Calculated properties

sublimation Mg2(thd)2(dmamp)2(s) → Mg2(thd)2(dmamp)2(g), molecular crystal in the P-1 structure, primitive cell of 1 formula unit by rev-vdW-DF2 (remark: this method missed its lab check on differences between like compounds; probably too high, as the crystal has no thermal expansion or disorder; a very soft mode may overstate the entropy and pressure) => entropy change from crystal to vapour at 298 K and a pressure of 1 bar 311 J/(mol K)
hydroxylated α-Al2O3(0001) (15.3 bridging OH/nm²), band of the O-H stretch of hydrogen-bonded OH bonded to two Al and Ru (the higher in wavenumber of 2 such; one mode per cell) at the reacting site after the step O-H* + Ru(EtCp)2 → O-Ru(EtCp)* + EtCpH, 1.4 nm² surface cell by rev-vdW-DF2 (remark: such values missed their lab check in r2SCAN+rVV10; the product may have lower forms) => wave number (harmonic) 3475 1/cm
reconstructed hydroxylated tetragonal SrTiO3(001) with SrO termination, μ2-OH bridging two Sr plus lattice OH, after adsorption of 0.8 HF/nm², 1.21 nm² supercell by r²SCAN+rVV10 (remark: a rebuilt layer, which a real surface needn't reach) => number of broken back bonds per cell 1
adsorbate-free Pd(111), reaction WF6 → WF5* + F* (dissociative adsorption), 1.05 nm² supercell by transition-state theory on rev-vdW-DF2//r²SCAN+rVV10 (remark: r2SCAN+rVV10 missed its lab check on barriers; its electronic state is in doubt) => lg(r/s⁻¹) per free surface site, gas → TS, 1 Torr, 100 °C -13.3, lg(r/s⁻¹) per free surface site, gas → TS, 1 Torr, 200 °C -10.2, lg(r/s⁻¹) per free surface site, gas → TS, 1 Torr, 300 °C -8.1, lg(r/s⁻¹) per free surface site, gas → TS, 1 Torr, 400 °C -6.6, common logarithm of the rate constant in s⁻¹ for the adsorbed reactant to cross the barrier at 100 °C -6.3, common logarithm of the rate constant in s⁻¹ for the adsorbed reactant to cross the barrier at 200 °C -2.5
sinoite (disilicon dinitride oxide), Ni substituting for Si, charge 0, spin 2, about C1 symmetry, nucleus: Ni with 1 O at 1.77 Å and 3 N at 1.84 to 1.90 Å, part of the defect and with the most spin by HSE06 => Voronoi spin population of the atom 2.040 electrons, net s-electron spin within the atom's projector augmented-wave sphere -0.002 electrons, integrated p spin density inside the atomic PAW sphere 0.040 electrons, d contribution to the site's PAW-sphere spin magnetisation 1.944 electrons
Sn(NMe2)4 adsorbed on fluorinated rutile SnO2(110), with 4.7 terminal F and 4.7 bridging F per nm², adsorbed as the whole molecule, 0.78 per square nanometre by r²SCAN+rVV10 (remark: the gap nearly closes, so it's sensitive to the cell and method; at best metastable, as a reacted form is lower in r2SCAN+rVV10) => shortest Sn(adsorbate)-F(surface) bond length 2.30 Å, largest adsorption-induced change in Sn-N bond length 0.148 Å, largest adsorption-induced change in C-N bond length 0.019 Å, largest adsorption-induced change in C-H bond length -0.013 Å
amorphous oxide of In and Ga in the atomic ratio 1:2, O atom (neighbours Ga at 2.01 Å (which has 5 O), Ga at 2.07 Å (4 O), Ga at 2.11 Å (3 O), In at 2.17 Å (6 O); 2.64 Å from the defect) at an O vacancy holding one H (charge 0; as H on metal; the missing O was bonded to 3 Ga; nearest metals Ga at 1.6 Å, Ga at 1.9 Å, Ga at 2.3 Å, In at 3.3 Å and In at 3.7 Å) by HSE06 on r²SCAN geometries (remark: not checked against measurements; a learned potential made the glass; it may ionize in a larger cell; this form is never the stable one in HSE06) => ¹⁷O isotropic hyperfine coupling constant -143 MHz, ¹⁷O hyperfine principal value (smallest in magnitude) -124 MHz, oxygen-17 principal hyperfine parameter A of intermediate magnitude -125 MHz, ¹⁷O hyperfine principal value (largest in magnitude) -181 MHz
W on Ga's site with added H near the interface of amorphous SiO2 on amorphous InGaZnO4, 0.3 Å into the amorphous InGaZnO4 from interface 1 by HSE06 (remark: one site in one model; the passivant doesn't stay bonded at the defect; its depth differs with its charge; not checked against measurements) => hydrogen binding energy (positive when bound, relative to the free atom) for a charge-conserving reaction at q = +3 3.64 eV, hydrogen binding energy (positive when bound, relative to the free atom) for a charge-conserving reaction at q = +2 3.31 eV, Eb(H) at EF = EC of a-InGaZnO4 (vs. free H atom, Eb > 0 means bound) 3.21 eV
Ta4N3 (space group I4/mmm), interstitial C, most stable site, C next to 6 Ta, C taken from diamond by r²SCAN+rVV10 on rescaled r²SCAN geometries (remark: not checked against measurements) => E_sol (no ZPE) -0.42 eV
diffusion of the pair of substitutional O and a vacancy on N sites along the (10-12) twin boundary in WC-type TaN by r2SCAN (remark: not checked against measurements) => migration energy along [10-1-1] 5.01 eV
amorphous oxide of Ga and Zn in the atomic ratio 2:1, O atom (bonded to 1 Ga and 2 Zn at 1.78 to 1.95 Å), quenched structure 7, no defects by LAK on r²SCAN geometries (remark: such values missed their lab check; a learned potential made the glass) => nuclear quadrupole coupling constant C_Q of ¹⁷O 3.48 MHz
SiO2(101) (α-cristobalite, 4.9 single silanols/nm²), band of the torsion of OH bonded to Si (one mode per cell) at the reacting site after the step O-MoCl4* + SiH4 → O-MoHCl3* + SiH3Cl (earlier: MoCl5 binds at O-H and loses Cl as HCl), 1.6 nm² surface cell by PBEsol (remark: not checked against measurements; the product may have lower forms) => out-of-plane IR intensity per cell 2.7 km/mol
bare Cu(110), ordered monolayer of the thiol C12H26S (R-SH → RS* + ½ H2, R = dodecyl), 3.72 molecules per nm², 1 per cell by BEEF-vdW on rev-vdW-DF2 geometries (remark: not checked against measurements; without the metal adatoms that real thiolates bind; a thicker slab binds a little more weakly) => energy of reaction per attached molecule starting from the unfunctionalised substrate and the gas (negative if downhill) -1.67 eV
Zn_Hf defect near the interface between amorphous HfO2 and the amorphous InGaZn4O7 beneath it, layer: amorphous HfO2, distance from interface 2: 1.9 Å, bonded atoms: 8 O by HISS (remark: one site in one model; a metastable level in HSE06; involves a charge at which the stack's own anions bond to each other; not converged with the cell's size; a charge may be bound only by the small cell; the same calculation in HSE06 missed its lab check) => 0/-1 CTL referenced to the VBM of amorphous InGaZn4O7 3.16 eV
pseudomorphic Si0.5Ge0.5 on Si(001), Ge atom (bonded to 2 Si at 2.39 to 2.62 Å and 2 Ge at 2.45 to 2.51 Å; 3.5 Å from the defect's centre; 2.4 Å into the Si0.5Ge0.5 from the interface) at a Ge vacancy (charge -2; 4.9 Å into the Si0.5Ge0.5 from the interface) in a stack by HSE06 ΔSCF (remark: atoms' shifts narrowly missed their lab check; one small model of the interface) => Ge 2p BE shift vs. the same atom without the defect -0.83 eV
adsorbed CH3 on the (100) surface of iridium, supercell area of 1.19 nm² by optB88-vdW//rev-vdW-DF2 (remark: a forced packing, past saturation) => average adsorption energy per adsorbate at a coverage of 10.9 nm⁻² (negative if bound) -1.88 eV, average adsorption energy per adsorbate at a coverage of 11.8 nm⁻² (negative if bound) -1.68 eV
amorphous SiOCN (hydrogen content 11 at.%, cell composition Si40O40N18C10H14), reaction Si-O + HBr → Si-Br + H-O of one molecule with one Si-O bond, transition state for one 1.63 Å Si–O bond chosen for a low TS energy, attacked Si bonded to 4 O, leaving O bonded to 2 Si with a bond angle of 156° by r²SCAN+rVV10 (remark: the glass is a bond-switching model) => magnitude of the imaginary frequency with all other glass atoms fixed 24 1/cm, leaving-group distance d(Si–O_lg) at the attacked Si 1.85 Å, interatomic distance from the attacked Si center to the Br of the reacting molecule 2.66 Å, separation between the incoming molecule's Br and the transferred H 2.03 Å, distance of the transferred hydrogen atom from the leaving oxygen atom 1.02 Å
vapor-phase conversion of In(CH3)F2 and Al(CH3)3 into In(CH3)2F and Al(CH3)2F by exchange of ligands by ωB97X-D3(BJ) => new In–C bond length in the first product 2.12 Å, Mayer bond index for the In-C bond formed in the first product 1.06, Hirshfeld charge of In in the first product 0.68 e, length of the newly formed Al–F bond in the second product 1.67 Å, Mayer bond order (MBO) of the newly formed Al–F bond in the second product 1.06, Hirshfeld charge of the aluminum atom in the second product 0.65 e
NH3(a) + O(a) → NH2(a) + OH(a) on Ni2Al3(10-11) (Al-terminated) by optB88-vdW//rev-vdW-DF2 (remark: the same calculation in rev-vdW-DF2 missed its lab check) => activation barrier with respect to the separately adsorbed reactants 0.39 eV
reactant complex of the gas-phase ligand exchange Ni(CH2CHCH2)Cp + Ga(CH3)3 → Ni(CH3)Cp + Ga(CH2CHCH2)(CH3)2, total electron spin 0 by PBE0-D3(BJ)//ωB97X-D3(BJ) (remark: not checked against measurements) => ΔH(298 K) relative to separated reactants -21.5 kJ mol⁻¹
β-Si3N4(0001) with surface densities of 6.0 nm⁻² for NH2 and 6.0 nm⁻² for NH, gain peak (mostly the wag of CH2 bonded to two C) in the infrared difference spectrum (after less before, reacting groups only, field normal to the surface, 20 cm-1 line width) of the step N-H* + Ru(EtCp)(dmpd) → N-Ru(EtCp)* + Hdmpd (dmpd = 2,4-dimethylpentadienyl), 1.5 nm² surface cell by r²SCAN+rVV10 (remark: such values missed their lab check in r2SCAN+rVV10; the product may have lower forms) => wave number (harmonic) 1333 1/cm
4H-carborundum (space group P63mc, no. 186), O–Al complex (O_i–Al_Si), 4H polytype, charge 0, Cs symmetry, local vibrational mode: the highest of 2, mainly a stretch of C-O by r2SCAN => mode KE fraction on one C (1.38 Å from defect O) 0.54, fractional contribution of the defect's oxygen atom to the kinetic energy of the mode 0.43, polar angle θ of the displacement relative to c (defect O) 34 °
hexagonal lanthanum sesquioxide (space group P-3m1, no. 164), Zr–N complex (Zr_La–N_O), +3 charge state, spin-1/2, at the O site with 4 La neighbors at an average distance of 2.39 Å, near-C1 symmetry by HSE06 => total spin population on the La atoms 0.03 electrons, total spin population on the N atoms 0.68 electrons, total spin population on the O atoms 0.30 electrons, total spin population on the Zr atoms 0.00 electrons
chlorine-covered germanium (110) surface, neutral Te atom on Ge's site, 1.36 nm² supercell by RPBE//r²SCAN+rVV10 (remark: r2SCAN+rVV10 missed its lab check; includes the strain of a crowded layer) => ΔE_seg(L6→L1, the top layer), negative for favourable segregation -1.67 eV, segregation energy from the sixth atomic layer to the third atomic layer, negative if favourable -0.86 eV, ΔE(6→4), negative when favorable -0.31 eV, energy of segregation from the sixth to the first atomic layer, with the Cl on the top-layer site released as ½ Cl2 gas (negative if favourable) -1.12 eV